Simulation summary

formula & space group & theory & mean interband ε2 from 800 to 2500 nm \\
\hline
IrNb$_{4}$Rh$_{5}$ & P-1, #2 & r2SCAN meta-GGA & 61 \\
Te$_{2}$Tm & P4/nmm, #129 & r2SCAN+rVV10 & 1.9 \\
Dy$_{3}$Ga$_{9}$Pt$_{2}$ & Immm, #71 & r2SCAN meta-GGA & 30 \\
AgAu$_{6}$Zn$_{5}$ & Cmmm, #65 & r2SCAN meta-GGA & 25 \\
La$_{5}$Sn$_{5}$Zn$_{2}$ & C2/m, #12 & r2SCAN meta-GGA & 29 \\
Al$_{13}$Os$_{4}$ & C2/m, #12 & r2SCAN meta-GGA & 12 \\
GaRu$_{3}$Ta$_{2}$ & Cmmm, #65 & r2SCAN meta-GGA & 19 \\
AuSi$_{3}$Th$_{2}$ & P-6m2, #187 & r2SCAN meta-GGA & 34 \\
Sc$_{2}$SiZn$_{16}$ & R3m, #160 & r2SCAN meta-GGA & 47 \\
BiC$_{2}$Sc$_{4}$Si & P-6m2, #187 & r2SCAN meta-GGA & 13 \\
Ca$_{3}$Ge$_{3}$Rh & Cmcm, #63 & r2SCAN meta-GGA & 16 \\
CGaScZr$_{2}$ & P4/mmm, #123 & r2SCAN meta-GGA & 6.9 \\